Simulation summary

LDA run on FeCo2 [P-3m1], (0001) surface, 12.3 Å film finished: work function = 5.30 eV